Simulation summary

When a (100)-oriented orthorhombic V5Au surface [Cmmm] (6.5 Å film) is calculated with GGA-PBEsol, the calculated energy band gap is 0.00 eV.
We ran vdW-DF3-opt2 on tetragonal Ti4RhAg [P4/mmm] and found that its calculated energy band gap is 0.00 eV.
When wolframite-type ScTaO4 [P2/c] is calculated with HSE06 hybrid DFT, the calculated energy band gap is 5.83 eV.
We ran HSEsol on a (010)-oriented monoclinic SnSi6C surface [Cm] (9.1 Å film) and found that its calculated energy band gap is 0.00 eV.
We ran HSE06 hybrid DFT on a (11-20)-oriented hexagonal HfAgZn surface [P-6m2] (9.0 Å film) and found that its calculated energy band gap is 0.00 eV.
We ran r2SCAN+SOC on monoclinic ZrAg5 [C2/m] and found that its calculated energy band gap is 0.00 eV.
We ran HSE06 hybrid DFT on a (11-20)-oriented rhombohedral ZnHfN2 surface [R-3m] (13.2 Å film) and found that its calculated energy band gap is 2.47 eV.
When Hg2Zn6SeSTe6 [Cm] is calculated with HSE12, the calculated energy band gap is 1.29 eV.
We ran HSE06 hybrid DFT on orthorhombic BeZnTe2 [Pmc2_1] and found that its calculated energy band gap is 2.43 eV.
We ran HSE06 hybrid DFT on triclinic ordered In0.25Al0.75As [P1] and found that its calculated energy band gap is 1.96 eV.
We ran HSE12 on a (10-10)-oriented hexagonal Hf2As surface [P-62m] (6.2 Å film) and found that its calculated energy band gap is 0.00 eV.
We ran sX-LDA on a (100)-oriented orthorhombic Ca2SnS4 surface [Pbam] (17.6 Å film) and found that its calculated energy band gap is 1.00 eV. Measurements on bulk Ca2SnS4 (orthorhombic) find a band gap of 2.32 eV.
We ran HISS on tetragonal Ta8V [I4/mmm] and found that its calculated energy band gap is 0.00 eV.
When a (010)-oriented orthorhombic ordered In0.8Ga0.2Te surface [Immm] (12.3 Å film) is calculated with HSE06 hybrid DFT, the calculated energy band gap is 0.00 eV.
When the (010) surface of InGa2AlO6 [C2/c] (9.0 Å film) is calculated with sX-LDA, the calculated energy band gap is 2.63 eV.
When orthorhombic Zr2Ru2IrRh3 [Fmmm] is calculated with r2SCAN meta-GGA, the calculated energy band gap is 0.00 eV.
When tetragonal Mg2ZnCdTe4 [I-4] is calculated with M05, the calculated energy band gap is 3.61 eV.
We ran HSE06+D3 on Ge3As2P [C2/m] and found that its calculated energy band gap is 1.14 eV.
When a (10-10)-oriented hexagonal Mg2Ga surface [P-62m] (6.7 Å film) is calculated with HSE06 hybrid DFT, the calculated energy band gap is 0.00 eV.
We ran BEEF-vdW on trigonal PtPd2Te3Se3 [P3m1] and found that its calculated energy band gap is 0.00 eV.
We ran v2-sregTM on monoclinic Mg2Y6C [C2/m] and found that its calculated energy band gap is 0.00 eV.
When a (100)-oriented monoclinic V10Co surface [C2/m] (10.4 Å film) is calculated with HSE06 hybrid DFT, the calculated energy band gap is 0.00 eV.
When the (110) surface of Mg4In3Ga2 [C2/m] (8.0 Å film) is calculated with vdW-DF-C09, the calculated energy band gap is 0.00 eV.
We ran HSE06 hybrid DFT on a slab cut parallel to the (101) plane of RuIrCu (about 10 Å thick) and found that its calculated energy band gap is 0.00 eV.